DFT results

Q: What does HSE06-D3(BJ)//r2SCAN+rVV10 with a ωB97M-V cluster correction give for the etch step (*Si)3Si(OH) + HBr(g) → (*Si)3SiBr + H2O(g) (HBr replacing OH) on OH-terminated Si(111) (one OH per top-layer Si) (cell area 1.15 nm²) (remark: r2SCAN+rVV10 missed its lab check on barriers; a higher saddle may lie on the way; the saddle covers only a later part of the step; the saddle covers only part of the step)?
A: The reverse barrier from the adsorbed products is 0.51 eV.

Task: estimate the LDA result for layered-hexagonal GaN with zero layer buckling imposed (lattice-matched in plane to wurtzite (0001), biaxially strained by 0%) (remark: not checked against measurements).
Answer: energy difference from the wurtzite film, E − E<sub>film</sub>(wurtzite) 587.4 meV per formula unit

Task: estimate the r2SCAN-D4//ωB97X-D3(BJ) result for the gas-phase dissociative electron attachment e⁻ + AlCl(OMe) → AlCl + OCH3⁻ (remark: not checked against measurements).
Answer: minimum energy thermochemically required for the reaction at 0 K 1.54 eV

Q: What does GGA-PBEsol give for the lithium strontium germanide LiSr<sub>2</sub>Ge<sub>3</sub> in Fmmm, no. 69 (r²SCAN geometry, a < b < c setting)?
A: The v<sub>F</sub> (Fermi-surface average) is 3.20 ×10⁵ m/s.

Q: What does LAK ΔSCF on r2SCAN geometries give for a random atom in amorphous mixed oxide of indium, gallium and zinc in the atomic proportions 5:1:6 (undefected) (remark: not checked against measurements; a learned potential made the glass)?
A: The average Zn 2p binding energy shift of the 3 Zn atoms coordinated by 5 O, with respect to the Zn average in the defect-free film is -0.08 eV.

Q: What does LAK on r2SCAN geometries give for an O atom (of a hydroxyl; neighbours In at 2.12 Å (which has 5 O), Zn at 2.17 Å (5 O), In at 2.37 Å (6 O); H at 0.973 Å; 0.97 Å from the defect) at interstitial H (charge +1; as a hydroxyl; nearest metals Ga at 2.6 Å, Zn at 2.7 Å, In at 2.7 Å, In at 3.0 Å and In at 3.0 Å) in amorphous phase of InGaZnO<sub>4</sub> (270 K/ps quench) (remark: such values missed their lab check; a learned potential made the glass; includes a lasting rearrangement of the glass)?
A: The NQCC C_Q for ¹⁷O is -5.69 MHz and the electric field gradient asymmetry parameter is 0.49.

Task: estimate the ωB97M-V//r2SCAN+rVV10 result for the reaction O-H* + TiCl4 → O-TiCl3* + HCl at a full inhibitor layer of butanethiol (bound by BuSH + OH* → C4H9S* + H2O; 2.7 per nm²) on amorphous TiO<sub>2</sub> with 4.1 OH per 100 Å² of surface (surface cell area 1.46 nm²) (remark: not checked against measurements; one patch of a glass that a learned potential made).
Answer: final-state energy with products adsorbed, relative to reactants at infinite separation -0.75 eV

Q: What does detailed balance with unit sticking on rev-vdW-DF2 give for CH3NCH2 adsorbed on Si-terminated C54-TiSi2(111) (remark: this method missed its lab check on binding energies)?
A: The base-10 logarithm of the desorption rate constant in s⁻¹ at 200 °C is 0.2, the base-10 logarithm of the desorption rate constant in s⁻¹ at 300 °C is 3.3 and the base-10 logarithm of the desorption rate constant in s⁻¹ at 400 °C is 5.5.

Task: estimate the rev-vdW-DF2 result for the reaction SiClN(C(CH3)(NCH3))(CH3)* → SiN(C(CH3)(NCH3))(CH3)* + Cl* on Si-terminated CoSi2(111).
Answer: breaking Si-Cl bond distance at the TS 2.86 angstrom, ν<sub>imag</sub> of the transition state (magnitude, slab frozen) 78 cm-1, total net Bader charge of the adsorbed species in the TS geometry -0.52 e and zero-point energy contribution to the forward activation barrier -0.02 eV

Q: What does ωB97M-V/SMD//B3LYP-D4 with no outer waters give for the aqueous conversion of [Fe(C2H4NO2)2(H2O)2]⁺ (octahedral, sextet, ligand bound by 2 amine N and 2 carboxyl O) to [Fe(C2H4NO2)(C2H5NO2)(OH)(H2O)2]⁺ (octahedral, sextet, ligand bound by 1 amine N and 2 carboxyl O, protonated at amine N) (balanced by liquid water; ligand, in any protonation state: glycinate) (remark: not checked against measurements)?
A: The standard Gibbs free energy change at 25 °C is 9.8 kJ mol⁻¹.

Q: What does r2SCAN+rVV10 give for the reaction C4H12NSi* + H2O → C4H13NOSi + H* at a full inhibitor layer of bis(dimethylamino)dimethylsilane (bound by SiMe2(NMe2)2 + H* → SiC4H12N* + C2H7N; 2.1 per nm²) on amorphous SiO<sub>2</sub> with 4.1 OH per 100 Å² of surface (surface cell area 1.45 nm²) (remark: one patch of a glass that a learned potential made; the slab has a lower form)?
A: The transition-state Bader charge of the reacting Si atom is 3.08 e and the transition-state Bader charge of the reacting H atom is 0.65 e.

Task: estimate the PBEsol ΔSCF on r2SCAN+rVV10 geometries result for a C atom (bonded to 2 F, and to O of the surface) of intact adsorbed CF2 on hydroxylated α-Al2O3(0001), with 15.3 bridging OH per nm² (coverage 0.73 per nm²) (remark: its lab check passed, but had no case like this).
Answer: C 1s core ionization energy (relative to the vacuum level of the surface with no adsorbate, calibrated using one experimental peak) 293.08 eV

Task: estimate the r2SCAN-D4/SMD//B3LYP-D4 result for low-k OSG Si-C scission by 2 HF (aqueous, cluster model Si(OH)<sub>3</sub>-CH<sub>3</sub>) (3 further explicit waters, etchant at 1 mol/L, its parts already together, an alternative to the lowest path found, dissociative path) (remark: this method missed its lab check; rough, as a constrained structure stands in for a saddle).
Answer: maximum Gibbs energy rise from the reactants or any minimum to a later transition state at 25 °C 156.2 kJ mol⁻¹

Q: What does GGA-PBEsol give for the Ti-Rh compound Ti<sub>3</sub>Rh<sub>5</sub> in Pbam, no. 55 (relaxed using the r2SCAN functional, c the shortest axis and b the longest)?
A: The resistivity–mean free path product for transport along a, constant-λ approximation is 22.5 ×10⁻¹⁶ Ω m², the b-axis ρ₀λ figure of merit in the constant-mean-free-path approximation is 15.3 ×10⁻¹⁶ Ω m², the ρ₀λ product along c (constant mean free path approximation) is 18.3 ×10⁻¹⁶ Ω m² and the ρλ product (constant mean free path, from the direction-averaged conductivity) is 18.3 ×10⁻¹⁶ Ω m².

Task: estimate the LAK + Boltzmann transport with a constant mean free path result for the Pt-Ga compound Pt<sub>2</sub>Ga<sub>3</sub> in P-3m1, no. 164 (r2SCAN-optimized geometry) (remark: not checked against measurements).
Answer: three-axis average of the transverse orbital MR at a field-mean free path product of 100 T nm 0.62 %, three-axis average of the transverse orbital MR at a field-mean free path product of 1000 T nm 20 %, relative resistivity change from orbital motion in a longitudinal magnetic field, averaged over three axes at Bℓ = 100 T nm 0.29 % and relative resistivity change from orbital motion in a longitudinal magnetic field, averaged over three axes at Bℓ = 1000 T nm 8.0 %

Q: What does DD-PBE0 + transition-state theory with r2SCAN prefactors give for an O vacancy in amorphous Ga-Zn oxide (Ga:Zn = 1:2) (156-atom sample no. 6) (remark: a learned potential made the glass; not checked against measurements)?
A: The log₁₀ D<sub>q</sub> (cm² s⁻¹), q = +2, at 100 °C is -16.3, the log₁₀ D<sub>q</sub> (cm² s⁻¹), q = +2, at 200 °C is -13.1, the log₁₀ D<sub>q</sub> (cm² s⁻¹), q = +2, at 300 °C is -11.1 and the log₁₀ D<sub>q</sub> (cm² s⁻¹), q = +2, at 400 °C is -9.8.